We ran HSE06 on a slab cut parallel to the (110) plane of Pd8In (about 12 Å thick ({100} on the underlying cubic axes), with Pt for the outermost Pd) (remark: doubtful) and found that its DOS near E_F (about ±0.2 eV) is 0.823 states/eV per atom.
We ran HSE06 on a slab cut parallel to the (100) plane of YMnFeGe2 (about 8 Å thick, with Cu for the outermost Mn) and found that its DOS near E_F (about ±0.2 eV) is 0.339 states/eV per atom, its near-E_F spin polarization is -30.59 % and its largest single-site spin moment (m_max) is 3.587 μB.
When SrIr2Si2(100) (No. 139) (4.1 Å film) is calculated with BLYP, the DOS near E_F (about ±0.2 eV) is 0.610 states/eV per atom.
When the (110) surface of Y5InAl4 (P4/mmm) (7.6 Å film) is calculated with PBEsol, the DOS near E_F (about ±0.2 eV) is 1.075 states/eV per atom.